First-principles data

Ti6CuAl5 in Cmmm, neutral Ti-on-Al antisite (site 2 of 3), 36-atom cell by r2SCAN => mean outward shift of the defect site's first shell of neighbours 0.005 Å, largest shift of a host atom 0.070 Å
ZrTiPt2Si2 in P-4m2, neutral Pt-on-Ti antisite, 48-atom cell, from the pure elements by LDA (remark: doubtful: it includes the strain energy of another functional's geometry) => defect formation energy 4.22 eV
Tl₃CoCl₅ (thallium cobalt chloride) in I4/mcm, neutral interstitial Tl (Tlᵢ), 36-atom cell by PBEsol (remark: doubtful: it relaxed to a cell whose proportions differ from the given one's by over 8%) => net spin moment of the cell 11 μB, largest spin moment on one atom 2.233 μB
In6Al2P5As3 in P1, neutral P vacancy (site 3 of 5), 32-atom cell, from the pure elements by HSE06 (remark: doubtful: it includes the strain energy of another functional's geometry) => defect formation energy 2.85 eV
Ba₃FeTa₂O₉ (barium iron tantalum oxide) in P-3m1, neutral O vacancy (V_O) (next to 2 Ta), 30-atom cell, from the pure elements by r2SCAN (remark: doubtful: the reference from which the result counts may be unsound) => defect formation energy 6.56 eV
C4 Hf5 N2 Zr1 in P3m1, neutral C vacancy (V_C) (site 3 of 4), 48-atom cell, from the pure elements by r2SCAN+SOC (remark: doubtful: it includes the strain energy of another functional's geometry) => defect formation energy 2.02 eV
Cu2 Ge1 Sn1 Y2 in P3m1 by HSE06 (remark: doubtful: it includes the strain energy of another functional's geometry) => energy of formation -0.74 eV per atom
Ti₂RhSi₂ (titanium rhodium silicide) in P4/mbm by r2SCAN => lattice constant a 6.108 Å, lattice constant c 3.892 Å
Mg₄IrRhSn₂ intermetallic in P-6m2 by r2SCAN => lattice constant a 4.538 Å, lattice constant c 8.597 Å
LaYO₃ (lanthanum yttrium oxide) in C2/m by r2SCAN => transverse speed of sound in a polycrystal 2.765 km/s, elastic Debye temperature 374.1 K
Y₅InGa₂ intermetallic in Fmmm, Hg-for-In substitution (Hg_In), 1 in 4 by MS-B86bl => density of states within about 0.4 eV of the Fermi level 0.944 states/eV per atom
SrZrPt₂ intermetallic in P4/mmm by PET-MAD-S 1.6 (machine-learned potential) => elastic constant C44 27.53 GPa, Poisson's ratio (Hill average) 0.324, longitudinal speed of sound in a polycrystal 3.554 km/s, transverse speed of sound in a polycrystal 1.813 km/s, elastic Debye temperature 216.4 K